Calculated properties

| Compound | Space group | Functional | Remark | Energy of mixing from Cd2SnO4 and Cd2SiO4 in the Pbam structure [meV/atom] |
|---|---|---|---|---|
| Cd4SnSiO8 | P2/m | OFR2 | doubtful: the cell and its end members may not have kept one structure | 23.19 |